DFT results

Calculations on the (112) face of In2AlSb3 (I-4m2) with DFT-r2SCAN yield a surface energy γ of 0.6 J m⁻².

With DFT-r2SCAN, we obtain for a neutral zinc vacancy (V_{Zn}) in ZrPd2Zn (Pmmn) (Zn-rich) an E_form of 1.5 eV.

Calculations on AgSc7B24O48 (C2) with PBE0 yield a computed bandgap of 2.4 eV.

Calculations on RaMn2P2 (I4/mmm) with DFT-r2SCAN yield a density of 5.94 g/cm3, an energy relative to competing phases of -243 meV/atom and an E_coh of 3.94 eV per atom.

Calculations on the (210) face of Nb3Mo2Ru (P4/mmm) with DFT-r2SCAN yield a WF of 3.9 eV.

Calculations on Co2TiIn (Fm-3m) with DFT-r2SCAN yield a formation energy from the elements of -0.3 eV per atom.

Calculations on Rb24Pb7RuF48 (P-1) with DFT-r2SCAN yield a density of 4.66 g/cm3, an energy relative to competing phases of 36 meV/atom and an E_coh of 3.77 eV per atom.

With DFT-r2SCAN, we obtain for Cr2Mn3Ga (P-3m1) a maximum local magnetic moment of 3.71 μB, a volume magnetization μ0M of 0.64 T and a magnitude of the spin polarization at the Fermi level of 19 %.